DFT results

We ran r2SCAN+rVV10 on double perovskite Cs2NaScBr6 and found that its B0 is 22 GPa. We ran r2SCAN on rhombohedral Th2CSb (R-3m) and found that its B0 is 110 GPa.